First-principles data

Task: estimate the r²SCAN+rVV10 result for CdLaRbS₃ in Cmcm, #63.
Answer: hole effective mass along b 1.9 mₑ, a-axis hole mass m_h,a 2.1 mₑ and effective hole mass along the crystallographic c axis 7.7 mₑ

Task: estimate the r²SCAN+rVV10 result for Pm₃LaCs₄Se₈ in R3̄m, #166.
Answer: ab-plane hole mass 0.62 mₑ and effective hole mass along the crystallographic c axis 3.5 mₑ

Q: What does r²SCAN+rVV10 give for Na3PaGe2Te6 in C2/m?
A: The hole effective mass at 2 degrees from the crystallographic a direction is 0.42 mₑ, the hole effective mass along b is 0.58 mₑ and the effective mass of holes at 2° to the ab-plane normal is 2.3 mₑ.

Q: What does r2SCAN give for Na₄SeO₅ in P1̄, #2?
A: The hole effective mass at 5 degrees from the crystallographic a direction is 21 mₑ.

Q: What does r²SCAN+U give for CrV6Sb3O24 in R3?
A: The ab-plane hole mass is 42 mₑ and the effective hole mass along the crystallographic c axis is 15 mₑ.

Q: What does r2SCAN give for BaBr₂F₈ in I4̄, #82?
A: The effective hole mass along the crystallographic c axis is 25 mₑ.

Task: estimate the r2SCAN result for SrSe₂O₅ in P1̄, #2.
Answer: hole effective mass along a direction 30° from [011] 4.1 mₑ, hole effective mass along a direction 12° from [11̄1] 9.1 mₑ and hole effective mass along a direction 20° from [111̄] 13 mₑ

Task: estimate the r²SCAN+rVV10 result for C₂₀H₃₆N₄O₁₀ in P1̄, #2.
Answer: hole effective mass at 13 degrees from the crystallographic a direction 39 mₑ and hole effective mass along a direction 23° from [11̄1] 45 mₑ

Task: estimate the r²SCAN+rVV10 result for C₁₀H₈CdN₆Se₂ in P2₁/c, #14.
Answer: hole band mass in a direction inclined at 3° to [001] 1.9 mₑ, hole effective mass along b 2.1 mₑ and hole mass 3° off the bc-plane normal 6.9 mₑ

Task: estimate the r2SCAN result for TiSrGeO₅ in C2/c, #15.
Answer: hole effective mass along a direction 14° from [101] 1.7 mₑ, hole effective mass along a direction 10° from [101̄] 3.7 mₑ and hole effective mass along b 11 mₑ

Q: What does r2SCAN give for Na2Nb2(P2O7)3 in P63/m?
A: The ab-plane hole mass is 3.6 mₑ and the effective hole mass along the crystallographic c axis is 24 mₑ.

Task: estimate the r²SCAN+U result for hexagonal NiCsF₃ in P6₃/mmc, #194.
Answer: ab-plane hole mass 43 mₑ and effective hole mass along the crystallographic c axis 4.1 mₑ

Q: What does r²SCAN+U+rVV10 give for RuCoKCl₆ in C2, #5?
A: The hole effective mass at 6 degrees from the crystallographic a direction is 4.8 mₑ, the effective mass of holes at 6° to the ab-plane normal is 20 mₑ and the hole effective mass along b is 31 mₑ.

Q: What does r²SCAN+rVV10 give for PrBr₃ in P6₃/m, #176?
A: The ab-plane hole mass is 3.5 mₑ and the effective hole mass along the crystallographic c axis is 1.5 mₑ.

Q: What does r²SCAN+rVV10 give for ReCs₂I₅Br in I4mm, #107?
A: The ab-plane hole mass is 0.66 mₑ and the effective hole mass along the crystallographic c axis is 19 mₑ.

Q: What does r2SCAN give for Cs2PbCdO4 in I-4?
A: The ab-plane hole mass is 3.3 mₑ and the effective hole mass along the crystallographic c axis is 1.5 mₑ.

Task: estimate the r2SCAN result for Be₂NaAsH₂ in P2₁/m, #11.
Answer: hole effective mass along b 0.72 mₑ, hole effective mass along a direction 7° from [101] 1.5 mₑ and hole effective mass along a direction 8° from [101̄] 6.5 mₑ

Q: What does r2SCAN give for V₂Ta₂SrO₁₁ in Cm, #8?
A: The hole effective mass along b is 1.6 mₑ and the a-axis hole mass m_h,a is 3.4 mₑ.

Task: estimate the r2SCAN result for Ga₁₁Cs₈Cl in R3̄c, #167.
Answer: ab-plane hole mass 3.9 mₑ and effective hole mass along the crystallographic c axis 2.6 mₑ

Q: What does r²SCAN+rVV10 give for BiInCsH in P3m1, #156?
A: The ab-plane hole mass is 0.28 mₑ and the effective hole mass along the crystallographic c axis is 7.4 mₑ.

Q: What does r²SCAN+rVV10 give for PuNa₂Se₃ in C2/m, #12?
A: The hole effective mass along b is 0.80 mₑ and the a-axis hole mass m_h,a is 6.3 mₑ.

Q: What does r2SCAN give for Sb5O6(PO4) in P212121?
A: The a-axis hole mass m_h,a is 9.1 mₑ, the hole effective mass along b is 12 mₑ and the effective hole mass along the crystallographic c axis is 17 mₑ.

Task: estimate the r²SCAN+rVV10 result for BiAg₂Cs₄Sb in Amm2, #38.
Answer: hole effective mass along b 1.8 mₑ, effective hole mass along the crystallographic c axis 3.5 mₑ and a-axis hole mass m_h,a 3.7 mₑ

Task: estimate the r²SCAN+rVV10 result for PuCsTe₂ in R3̄m, #166.
Answer: ab-plane hole mass 0.26 mₑ and effective hole mass along the crystallographic c axis 2.6 mₑ

Task: estimate the r²SCAN+rVV10 result for NaNdTe2 in R-3m.
Answer: ab-plane hole mass 0.55 mₑ and effective hole mass along the crystallographic c axis 1.1 mₑ

Q: What does r2SCAN give for Na₃SiS₃ in P2₁/c, #14?
A: The hole mass 16° off the bc-plane normal is 0.58 mₑ, the hole effective mass along b is 2.1 mₑ and the hole band mass in a direction inclined at 16° to [001] is 3.1 mₑ.

Q: What does r2SCAN give for HfBaLi₂S₄ in I4̄2m, #121?
A: The ab-plane hole mass is 1.3 mₑ and the effective hole mass along the crystallographic c axis is 1.0 mₑ.

Task: estimate the r2SCAN result for Ba4AgCuO6 in Cmcm.
Answer: effective hole mass along the crystallographic c axis 1.2 mₑ, hole effective mass along b 1.5 mₑ and a-axis hole mass m_h,a 2.1 mₑ

Task: estimate the r2SCAN result for CaGa2As2O7 in R32.
Answer: ab-plane hole mass 4.5 mₑ and effective hole mass along the crystallographic c axis 2.9 mₑ

Q: What does r²SCAN+rVV10 give for C₁₀H₁₅Br₂Cl₃O in P2₁, #4?
A: The a-axis hole mass m_h,a is 12 mₑ and the hole effective mass along b is 34 mₑ.

Q: What does r2SCAN give for KAg2F4 in C2/c?
A: The hole mass 21° off the bc-plane normal is 21 mₑ and the hole effective mass along b is 22 mₑ.

Q: What does r2SCAN give for Cs3KAg2F9 in P-3m1?
A: The ab-plane hole mass is 4.9 mₑ and the effective hole mass along the crystallographic c axis is 8.4 mₑ.